| formula | symmetry | functional | remark | result |
|---|---|---|---|---|
| orthorhombic HfN₂W | Ama2 | GGA-PBE | - | volume 11.0 Å³ per atom |
| orthorhombic ordered W₀.₇₅Mo₀.₂₅O₃ | Pmm2 | GGA-PBEsol | doubtful | mean electron mass 0.23 electron masses |